Computed values

## gaseous TiCl3(OCH2CF3), name: trichloro(2,2,2-trifluoroethoxo)titanium
ωB97M-V//ωB97X-D3(BJ) results
energy change on relaxation and rearrangement of the cation after vertical ionization: -0.81 eV
ΔE$_{relax}$ (anion, neutral geometry → anion geometry): -0.80 eV

## single Nb atom on free-standing ML 1H-MoSe$_{2}$ with a pair of nearest-neighbour vacant Se columns
RPBE on r²SCAN+rVV10 geometries results
remark: not checked against measurements; leaving the opening costs more
E$_{b}$ for penetration through the sheet, from the most stable site: 0.87 eV

## wurtzite GaN (P63mc), O on N's site next to a vacancy of Ga, charge -2, atom: O with 3 Ga at 1.89 to 1.90 Å, part of the defect
HSE06 ΔSCF on r²SCAN geometries results
remark: such values missed their lab check
ΔE$_{B}$(O 1s) relative to O_N (q = +1): -1.96 eV

## SiIN(C(CH$_{3}$)(NCH(CH$_{3}$)$_{2}$))(CH(CH$_{3}$)$_{2}$)* → SiN(C(CH$_{3}$)(NCH(CH$_{3}$)$_{2}$))(CH(CH$_{3}$)$_{2}$)* + I* on the Ni/Si-terminated NiSi(111) surface
harmonic transition-state theory on RPBE//rev-vdW-DF2 results
remark: the saddle has no imaginary mode on a rigid slab
log10 of the reverse rate coefficient in s⁻¹ per surface site at 300 °C, for unit coverages of the reacting species: -1.9

## O vacancy near the amorphous ZrO$_{2}$/amorphous Al$_{2}$O$_{3}$ interface, interface 2, depth 0.3 Å into a-Al$_{2}$O$_{3}$, CN(Al) = 1, CN(Zr) = 2
HSE06 hybrid DFT results
remark: one site in one model; the defect moves or rebonds away from this site
total spin moment in charge state +2: 0.00 Bohr magnetons
smallest Al-Zr spacing across the vacancy for defect charge +2: 3.34 Å

## zinc-blende InAs, Er on In's site, neutral, 1e20 defects/cm³
HSE06 (partly with r²SCAN force constants) + T-matrix and Boltzmann transport results
remark: the same calculation in r2SCAN missed its lab check
⟨τ$_{ph}$-def⁻¹⟩ at 0.5 THz (IFC perturbation only): 0.18 ns⁻¹
⟨τ$_{ph}$-def⁻¹⟩ at 1 THz (IFC perturbation only): 5.8 ns⁻¹
⟨τ$_{ph}$-def⁻¹⟩ at 1.5 THz (IFC perturbation only): 53 ns⁻¹
⟨τ$_{ph}$-def⁻¹⟩ at 2 THz (IFC perturbation only): 22 ns⁻¹

## Al impurity in the Σ5 (001) twist GB of bcc Mo, most compressed Mo substitutional site, solute coverage 1/0.99 nm⁻²
r2SCAN meta-GGA results
remark: this method missed its lab check
dopant or impurity segregation energy, bulk Mo substitutional site as zero (negative if trapped): -0.11 eV

## ionizing electron–molecule collision e + Si(SiCl$_{3}$) → SiCl$_{3}$ + Si⁺ + 2e in the gas phase
r²SCAN-D4//ωB97X-D3(BJ) results
remark: not checked against measurements
0 K thermochemical threshold energy: 11.00 eV